First-principles data

We ran r2SCAN meta-GGA on ScIn(BO3)2 in R-3, no. 148 and found that its D_calc is 4.49 g/cm³, its energy relative to competing phases is -3 meV/atom and its cohesive energy is 6.37 eV/atom.
When NaFeO(SeO3) in P2_12_12_1, no. 19 is calculated with r²SCAN+U+rVV10, the D_calc is 4.15 g/cm³.
We ran r2SCAN meta-GGA on Ba4CuN3 in P2/m, no. 10 and found that its D_calc is 5.08 g/cm³, its energy relative to competing phases is 87 meV/atom, its cohesive energy is 3.79 eV/atom and its total DOS at the Fermi energy is 0.18 per eV per atom.
When BaCa2MnPHF4 in R3m, no. 160 is calculated with r2SCAN meta-GGA, the D_calc is 3.82 g/cm³, the energy relative to competing phases is 105 meV/atom and the cohesive energy is 4.67 eV/atom.
When MgHfAl in Pmmn, no. 59 is calculated with r2SCAN meta-GGA, the D_calc is 6.34 g/cm³, the energy relative to competing phases is 35 meV/atom, the cohesive energy is 4.17 eV/atom and the total DOS at the Fermi energy is 0.48 per eV per atom.
When K3DyF6 in P63/mmc is calculated with r2SCAN meta-GGA, the D_calc is 3.03 g/cm³ and the energy relative to competing phases is 219 meV/atom.
When Sr2Ga3Si4 in I4/mmm is calculated with r2SCAN meta-GGA, the D_calc is 4.29 g/cm³, the energy relative to competing phases is 255 meV/atom, the cohesive energy is 3.57 eV/atom and the total DOS at the Fermi energy is 0.32 per eV per atom.
When Nd2PdPb in Pmn2_1, no. 31 is calculated with r2SCAN meta-GGA, the D_calc is 8.82 g/cm³, the energy relative to competing phases is 46 meV/atom and the total DOS at the Fermi energy is 0.49 per eV per atom.